- CsRbPt3S4 (Fmm2): DFT-PBEsol (remark: doubtful) m_e* 1.00 m_0